Calculated properties

| Crystal | Symmetry | System | Method | Remark | Result |
|---|---|---|---|---|---|
| Si2H6* → SiH3SiH2* + H* on the Si-terminated CoSi2(111) surface with 1.8 PF3/nm² preadsorbed | - | surface cell area 1.12 nm² | harmonic transition-state theory on optB88-vdW//rev-vdW-DF2 | the same calculation in rev-vdW-DF2 missed its lab check on clean surfaces' barriers; the barrier may be far too high, as the top wasn't joined to the reactant; no saddle, as the path falls straight to the products | log10 of the forward rate coefficient in s⁻¹ at 200 °C 7.3; log10 of the forward rate coefficient in s⁻¹ at 300 °C 8.1; log10 of the forward rate coefficient in s⁻¹ at 400 °C 8.7 |
| amorphous Ga-Zn oxide (Ga:Zn = 5:1) | - | 102 O atoms, defect-free, quenched sample 8 | DFT-r2SCAN | not checked against measurements; a learned potential made the glass | initial-state O 1s XPS shift (std. dev. over atoms) 0.33 eV; minimum initial-state O 1s binding energy shift relative to the mean -0.73 eV; maximum initial-state O 1s CLS (site BE minus the atoms' mean BE) 0.90 eV |
| amorphous In-Zn oxide (In:Zn = 2:1) | - | Zn atom (neighbours O at 1.92, 1.96, 2.00, 2.17 and 2.43 Å; nearest metal Zn at 2.92 Å; 2.42 Å from the defect) at interstitial H (charge +1; as a hydroxyl; nearest metals Zn at 2.4 Å, Zn at 2.5 Å, In at 2.6 Å, Zn at 2.6 Å and Zn at 3.0 Å) | DFT-r2SCAN | not checked against measurements; a learned potential made the glass; without the cell's charged background, about 0.2 eV higher per unit of positive charge; with the core hole its sign may differ | Zn 1s XPS binding energy shift (initial-state approximation) referenced to the mean of all Zn sites in the defect-free film 0.19 eV; initial-state Zn 1s core-level binding energy shift relative to the same atom in the defect-free structure 0.22 eV |
| 4H-SiC | - | carbon-vacancy pair (C_Si–V_Si), hk configuration on Si sites, total magnetic moment 3 μ_B for q = -1 and 2 μ_B for q = -2 | r2SCAN + one-dimensional multiphonon theory with HSE06 coupling | the spin is unsure; from an extrapolated curve; such values missed their lab check badly, and real capture can be far faster | electron capture cross-section σn at 300 K via direct multiphonon emission, defect charge q = -1 before capture 9.3e-19 cm² |
| alpha-Al2O3 | R-3c | calcium-silicon pair (Ca_Al–Si_Al), charge +1, spin 1/2, about C1 symmetry, nucleus: Al with 6 O at 1.85 to 1.99 Å, 1.87 Å from the atom with the most spin | r2SCAN on HSE06 geometries | - | ²⁷Al quadrupolar coupling constant -1.31 MHz; net unpaired spin inside the atomic Voronoi polyhedron -0.004 electrons |
| bare (10-10) surface of GaN | - | ordered monolayer of the thiol C2H6S (R-SH → RS* + H*, R = ethyl, H* on a surface anion), 2.43 molecules/nm², 2 per cell | BEEF-vdW on rev-vdW-DF2 geometries | this kind of calculation missed its lab check; such changes were mostly too negative | work function shift ΔΦ on coating (vacuum-level step, excluding band bending) -0.66 eV |
| β-Si3N4(0001) with 6.0 NH2 and 6.0 NH per nm² | - | N atom (in C2H10N3Si; bonded to 2 H and N) of the adsorbed product of the step N-SiH(NMe2)2* + N2H4 → N-SiH(NMe2)(NHNH2)* + HNMe2 (earlier: SiH(NMe2)3 binds at N-H and loses NMe2 as HNMe2), coverage 0.67 per nm² | r2SCAN ΔSCF on r2SCAN+rVV10 geometries | not checked against measurements; the product may have lower forms | N 1s binding energy shift relative to N bonded to 2 H and N in gas-phase N2H4 -2.17 eV; initial-state N 1s CLS vs. N with 2 H and one N as nearest neighbors in N2H4 vapor -0.45 eV; N 1s final-state shift vs. N with 2 H and one N as nearest neighbors in N2H4 vapor -1.72 eV |
| monoclinic HfO2 | P21/c | silicon-silicon pair (Si_Hf–Si_Hf), ground-state structure at each charge state q | DFT-HSE06 | not checked against measurements | (0/-2) charge transition level above the VBM at -1.5% hydrostatic volume change 4.916 eV; (0/-2) charge transition level above the VBM at +1.5% hydrostatic volume change 4.764 eV; defect level E(0/-2) − Ev, (001) biaxial strain of +2% 4.706 eV; defect level E(0/-2) − Ev, uniaxially stressed along [100] to -1% strain 4.870 eV; defect level E(0/-2) − Ev, uniaxially stressed along [100] to +1% strain 4.791 eV |